Simulation summary

With ωB97M-V/SMD//B3LYP-D4, we obtain for the seventh transition state in the aqueous cleavage of the Si-N bond of Si(NH2)3-NHSiH3 (a cluster model of silicon nitride) by H2SO4 (3 further explicit waters, etchant at 1 mol/L, its parts already together, associative path; at this point: Si-N breaks) a Si-N Wiberg bond order (bond to the leaving group) of 0.15, an intrinsic atomic orbital charge on the central Si of 1.75 e and an intrinsic atomic orbital charge on the leaving N of -0.99 e. Calculations on the third intermediate in the aqueous cleavage of the Si-N bond of SiF3-NHSi(OH)3 (a cluster model of silicon nitride) by HF2⁻ (3 further explicit waters, etchant at 1 mol/L, associative path; at this point: adduct) with ωB97M-V/SMD//B3LYP-D4 yield a Si-N Wiberg bond order (bond to the leaving group) of 0.43, an intrinsic atomic orbital charge on the central Si of 1.98 e, an intrinsic atomic orbital charge on the leaving N of -0.97 e and a Si-O Wiberg bond order (new bond) of 0.42. Calculations on the fourth intermediate in the aqueous cleavage of the Si-N bond of Si(NH2)2(OH)-N(SiH3)2 (a cluster model of silicon nitride) by acid hydrolysis with H3O⁺ (3 further explicit waters, etchant at 1 mol/L, associative path; at this point: adduct) with ωB97M-V/SMD//B3LYP-D4 yield a Si-N Wiberg bond order (bond to the leaving group) of 0.41, an intrinsic atomic orbital charge on the central Si of 1.77 e and an intrinsic atomic orbital charge on the leaving N of -1.09 e. Calculations on the first transition state of the Si-N bond-breaking wet-etch reaction between aqueous HF and Si(NH2)2F-NHSiH3 (SiN_x cluster model) (2 further explicit waters, etchant at 1 mol/L, associative path; at this point: Si-F forms) with ωB97M-V/SMD//B3LYP-D4 yield a Si-N Wiberg bond order (bond to the leaving group) of 0.83, an intrinsic atomic orbital charge on the central Si of 1.90 e, an intrinsic atomic orbital charge on the leaving N of -1.20 e and a Si-F Wiberg bond order (forming bond) of 0.06. Calculations on the third TS of aqueous Si–N bond scission by H3PO4 in Si(NH2)3-NHSiF3 (a molecular model of silicon nitride) (3 further explicit waters, etchant at 1 mol/L, associative path; at this point: H transfer) with ωB97M-V/SMD//B3LYP-D4 yield a Si-N Wiberg bond order (bond to the leaving group) of 0.49, an intrinsic atomic orbital charge on the central Si of 1.72 e and an intrinsic atomic orbital charge on the leaving N of -1.13 e. With ωB97M-V/SMD//B3LYP-D4, we obtain for the second transition state in the aqueous cleavage of the Si-N bond of Si(OH)3-N(SiH3)2 (a cluster model of silicon nitride) by OH⁻ with N(CH3)4⁺ (3 further explicit waters, etchant at 1 mol/L, its parts already together, associative path; at this point: Si-N breaks and H transfer) a Si-N Wiberg bond order (bond to the leaving group) of 0.27, an intrinsic atomic orbital charge on the central Si of 1.86 e and an intrinsic atomic orbital charge on the leaving N of -1.37 e. With ωB97M-V/SMD//B3LYP-D4, we obtain for the fourth transition state in the aqueous cleavage of the Si-N bond of Si(NH2)3-N(SiH3)2 (a cluster model of silicon nitride) by HF with H3O⁺ (3 further explicit waters, etchant at 1 mol/L, its parts already together, associative path; at this point: Si-F forms) a Si-N Wiberg bond order (bond to the leaving group) of 0.76, an intrinsic atomic orbital charge on the central Si of 1.75 e, an intrinsic atomic orbital charge on the leaving N of -1.33 e and a Si-F Wiberg bond order (forming bond) of 0.08. With ωB97M-V/SMD//B3LYP-D4, we obtain for the fourth transition state in the aqueous cleavage of the Si-N bond of Si(CH3)(NH2)2-NHSiH3 (a cluster model of SiCN) by HF2⁻ (3 further explicit waters, etchant at 1 mol/L, associative path; at this point: Si-N breaks) a Si-N Wiberg bond order (bond to the leaving group) of 0.18, an intrinsic atomic orbital charge on the central Si of 1.75 e and an intrinsic atomic orbital charge on the leaving N of -1.00 e. Calculations on the first intermediate in the aqueous cleavage of the Si-N bond of Si(NHSiH3)(OSiH3)(OH)-NHSiH3 (a cluster model of silicon oxynitride) by HF2⁻ (3 further explicit waters, etchant at 1 mol/L, associative path; at this point: adduct) with ωB97M-V/SMD//B3LYP-D4 yield a Si-N Wiberg bond order (bond to the leaving group) of 0.75, an intrinsic atomic orbital charge on the central Si of 1.81 e, an intrinsic atomic orbital charge on the leaving N of -1.18 e and a Si-F Wiberg bond order (new bond) of 0.43. With ωB97M-V/SMD//B3LYP-D4, we obtain for the second transition state in the aqueous cleavage of the Si-N bond of Si(NH2)2(OH)-NHSiH3 (a cluster model of silicon nitride) by F⁻ with NH4⁺ (3 further explicit waters, etchant at 1 mol/L, its parts already together, associative path; at this point: H transfer) a Si-N Wiberg bond order (bond to the leaving group) of 0.75, an intrinsic atomic orbital charge on the central Si of 1.79 e and an intrinsic atomic orbital charge on the leaving N of -1.18 e. Calculations on the first activated complex in the rupture of the Si–N linkage of Si(NH2)3-NHSiH3 (cluster representing silicon nitride) by H2O with the participation of H3PO4 in the aqueous phase (3 further explicit waters, etchant at 1 mol/L, associative path; at this point: Si-O forms) with ωB97M-V/SMD//B3LYP-D4 yield a Si-N Wiberg bond order (bond to the leaving group) of 0.79, an intrinsic atomic orbital charge on the central Si of 1.74 e, an intrinsic atomic orbital charge on the leaving N of -1.19 e and a Si-O Wiberg bond order (forming bond) of 0.16. With ωB97M-V/SMD//B3LYP-D4, we obtain for the second intermediate in the aqueous cleavage of the Si-N bond of Si(NHSiH3)2(NH2)-NH2 (a cluster model of silicon nitride) by HF with H3O⁺ (3 further explicit waters, etchant at 1 mol/L, its parts already together, associative path; at this point: adduct) a Si-N Wiberg bond order (bond to the leaving group) of 0.46, an intrinsic atomic orbital charge on the central Si of 1.78 e, an intrinsic atomic orbital charge on the leaving N of -0.77 e and a Si-F Wiberg bond order (new bond) of 0.47.